DFT results

CH2CH adsorbed on Co/Si-terminated CoSi(100) by rev-vdW-DF2 => Bader net charge Q$_{ads}$ -0.84 e, work-function difference between the surface with and without the adsorbate, one adsorbate per 1.17 nm² -0.13 eV, harmonic ν$_{max}$ of the adsorbate 3085 cm^-1
Al3Y (space group P63/mmc), 0.2 at.% excess Y by r2SCAN + dilute-defect thermodynamics (remark: this method missed its lab check on diffusion in compounds) => total effective activation energy (vacancy formation plus migration) for diffusion perpendicular to the c axis by Al vacancies at 300 °C 3.00 eV, Q$_{eff}$ ⊥ c (300 °C, Al antisite-vacancy pair, formation + migration) 11.62 eV, Q$_{eff}$ ⊥ c (300 °C, Y antisite-vacancy pair, formation + migration) 2.54 eV, in-plane (basal) effective diffusion activation energy for interstitial Al at 300 °C, sum of formation and migration energies 4.21 eV
one In atom on free-standing monolayer 1H-MoSe2 with a vacancy of one Mo and all its six Se neighbours by HSE06+rVV10 on r2SCAN+rVV10 geometries (remark: the same calculation in r2SCAN+rVV10 missed its lab check; the empty opening is metastable) => binding strength at the deepest site, measured from the isolated atom (positive if bound) 5.75 eV, energy of the lowest-energy site referenced to the adatom on the pristine sheet -4.43 eV
C (space group Fd-3m), Ga on C's site, net spin 2 μB at charge +1 and 1 μB at charge 0 by HISS (remark: the carrier changes its orbital on the way; such barriers missed their lab check, and real ones can be far lower) => Marcus barrier for valence-band hole capture by the 0 charge state 0.00 eV
α-cristobalite SiO$_{2}$(101) with 4.9 single Si-OH groups per nm², etch step (*CH2)2(*O)SiF + H(g) → (*CH2)(*O)SiF• + *CH3 (H• breaking the Si-C back bond, from the C side; CH2 in place of two of the site's O neighbours), simulation cell with a 1.63 nm² cross-section parallel to the surface by rev-vdW-DF2//r2SCAN+rVV10 (remark: r2SCAN+rVV10 missed its lab check on barriers; semilocal DFT tends to lower or remove radicals' barriers) => intrinsic barrier from the adsorbed state 1.02 eV, transition-state energy relative to the separated reactants 0.96 eV, effective barrier, defined as the largest rise from any state to a later state 1.02 eV
InGaZnO$_{4}$ in a low-density amorphous state at 4.75 g/cm³, O atom (neighbours Zn at 1.79 Å (which has 3 O), In at 2.09 Å (5 O), In at 2.26 Å (5 O); 3.45 Å from the defect) at an O vacancy (charge +1; the missing O was bonded to 2 In and 1 Zn; nearest metals In at 2.0 Å, In at 2.5 Å, Zn at 2.7 Å, Ga at 3.3 Å and In at 3.6 Å) by LAK on r2SCAN geometries (remark: not checked against measurements; a learned potential made the glass; this form is never the stable one in HSE06) => oxygen-17 isotropic hyperfine coupling (HFC) -50.5 MHz, ¹⁷O hyperfine principal value (smallest in magnitude) -34.3 MHz, principal value of A(¹⁷O) with the second-largest magnitude -35.1 MHz, ¹⁷O hyperfine tensor eigenvalue of greatest magnitude -82.0 MHz
clean germanium (100) surface with p(2×2) ordering of buckled dimers, reaction Ge2H6 → GeH3* + GeH3*, cell footprint 1.28 nm² by r2SCAN+rVV10 (remark: other bonds change too) => length of the new Ge-Ge bond in the product (shorter of two) 2.42 Å, length of the new Ge-Ge bond in the product (longer of two) 2.70 Å
P-doped silica glass (PSG, atomic P/Si = 1/8, Si$_{32}$P$_{4}$O$_{74}$ supercell), one N2 molecule, lowest-energy solute site in one amorphous cell, centred 2.99 Å from the nearest atom of the solute-free host, minimum solute–host separation r(N–O) = 2.92 Å by r2SCAN on r2SCAN+rVV10 geometries (remark: not checked against measurements; the glass is a bond-switching model) => incorporation energy E$_{inc}$ (free-gas reference, negative means bound) 0.02 eV
dissociative electron attachment to gas-phase TiOCl yielding TiCl⁻ + O by r2SCAN-D4//ωB97X-D3(BJ) (remark: not checked against measurements) => 0 K thermochemical threshold energy 6.18 eV
bare TiN(100), reaction [C4H9S]* + SiH2I2 → I* + [C4H9S]SiH2I* at a full inhibitor layer of butanethiol (bound by BuSH → C4H9S* + ½ H2; 5.6 per nm²), less one molecule per cell,, 1.78 nm² cell by optB88-vdW//r2SCAN+rVV10 (remark: not checked against measurements; other bonds change too; the reference layer relaxed to a lower form) => transition-state energy relative to the separated reactants 0.81 eV, transition-state energy relative to the adsorbed state 1.36 eV, ΔE$_{rxn}$ (separated reactants → adsorbed products) 0.16 eV
BH$_{3}$* + Br* → BH$_{2}$* + HBr* on Mo(110) predosed to 6.2 Br per nm², 1.12 nm² of surface per periodic cell by r2SCAN+rVV10//rev-vdW-DF2 (remark: not checked against measurements) => energy change of the surface reaction, each species adsorbed on its own 2.06 eV
initially clean (10$\bar{1}$0) facet of wurtzite-phase ZnO with HCl adsorbed to an areal density of 0.7 × 10¹⁴ cm⁻², simulation cell with a 1.34 nm² cross-section parallel to the surface by r2SCAN+rVV10 (remark: from a provisional projection) => mean ICOHP of the intact Zn–O back bonds before modification, for surface Zn bonded to 1 Cl of the added atoms -2.41 eV, post-modification mean ICOHP of surviving back bonds to O at surface Zn bonded to 1 added Cl -1.94 eV
Sc–Ta pair (neutral atoms, isolated), lowest-lying state found, unrestricted orbitals by scalar-relativistic r2SCAN (remark: spin-contaminated, so the true ground state's may differ) => N↑ − N↓ at 1.3 Å separation 0.00, N↑ − N↓ at 1.4 Å separation 0.00, N↑ − N↓ at 1.5 Å separation 0.00, N↑ − N↓ at 1.6 Å separation 0.00
Mg on Sn's site in free-standing monolayer 1T-SnSe2 by r2SCAN+rVV10 with spin–orbit coupling (remark: such values missed their lab check) => (0/+2) level relative to the valence band maximum -0.17 eV, (0/+2) level's depth below the conduction band minimum 1.24 eV, defect level ε(+2/0) with respect to the vacuum level -6.46 eV, (-2/0) level relative to the valence band maximum 1.01 eV, (-2/0) level's depth below the conduction band minimum 0.07 eV, defect level ε(0/-2) with respect to the vacuum level -5.29 eV
interstitial H in amorphous In-Ga oxide (In:Ga = 3:1), charge -1, with H bonded to In at 1.73 Å, In at 2.01 Å, and 2.28 Å from the nearest O by DFT (r2SCAN) (remark: a learned potential made the glass; this method's wavenumbers just missed their lab check) => largest harmonic wavenumber of the hydrogen vibrations 1849 cm^-1, Bader charge of the hydrogen atom -0.38 e
the (332)[1-10] symmetric tilt grain boundary in C11b MoSi2 by PBEsol + Landauer transport (remark: the same calculation in r2SCAN missed its lab check on pure metals' clean boundaries; sensitive to the cell, as the crystal has few channels) => RA 14.6 fΩ m², mean electron reflection probability 65.3 %, ballistic Landauer conductance per unit area 0.04460 ×10¹⁵ S/m²